First-principles data

According to r2SCAN, the barium gold selenide BaAu$_2$Se$_2$ in Fmmm has a total magnetic moment per atom of 0.00 μ_B/atom. According to r²SCAN+U+rVV10, Mn$_3$TeI$_4$ in R3m (remark: the magnetic order is undecided) has a total magnetic moment per atom of 0.62 μ_B/atom. At the PBE level, the thallium lanthanum fluoride Tl$_2$LaF$_5$ in P6$_3$/mmc shows a total magnetic moment per atom of 0.00 μ_B/atom. At the r2SCAN level, the iron beryllium boride FeBeB in Pnma shows a total magnetic moment per atom of 0.00 μ_B/atom. According to r²SCAN+rVV10, the cesium yttrium magnesium telluride CsYMgTe$_3$ in Cmcm has a total magnetic moment per atom of 0.00 μ_B/atom. At the PBE level, the tin sulfide SnS in Cmmm shows a total magnetic moment per atom of 0.00 μ_B/atom. At the r²SCAN+rVV10 level, BiP$_8$Cl$_3$ in Cm shows a total magnetic moment per atom of 0.00 μ_B/atom. According to r²SCAN+rVV10, RhOCl$_2$ in Immm (remark: the magnetic order is undecided) has a total magnetic moment per atom of 0.00 μ_B/atom. At the r2SCAN level, the V-Os-Be compound V$_3$Os$_3$Be$_2$ in R32 shows a total magnetic moment per atom of 0.00 μ_B/atom. According to r²SCAN+U, the vanadium oxide V$_3$O$_7$ in Cc has a total magnetic moment per atom of 0.10 μ_B/atom. At the r²SCAN+rVV10 level, Rb$_6$(O$_2$)Br$_4$ in C2/c shows a total magnetic moment per atom of 0.00 μ_B/atom. At the r²SCAN+U level, the lithium vanadium oxide Li$_5$V$_4$O$_9$ in P1 (remark: the magnetic order is undecided) shows a total magnetic moment per atom of 0.00 μ_B/atom. At the r2SCAN level, Cs$_2$HfW(CN)$_6$ in Fm$\bar{3}$m shows a total magnetic moment per atom of 0.00 μ_B/atom. At the r²SCAN+rVV10 level, the copper indium sulfide CuInS$_2$ in P3m1 shows a total magnetic moment per atom of 0.00 μ_B/atom. According to r²SCAN+U, the sodium nickel iron oxide Na$_2$NiFe$_2$O$_5$ in R3m (remark: the magnetic order is undecided) has a total magnetic moment per atom of 0.20 μ_B/atom. At the r2SCAN level, B2 NdTl (remark: 4f moments left out) shows a total magnetic moment per atom of 0.00 μ_B/atom.